Computed values

r²SCAN gives Ag6Al (C2/m) a plasma frequency of 7.88 eV, a root mean square (RMS) electron velocity on the Fermi surface of 12.5 ×10⁵ m/s, a product of electrical resistivity ρ and carrier mean free path λ of 10.2 ×10⁻¹⁶ Ω m², a plasma frequency along the direction where it is lowest of 7.29 eV, a ħω_p (max) of 8.25 eV and a ρ$_{0λ}$ along the best axis of 9.27 ×10⁻¹⁶ Ω m².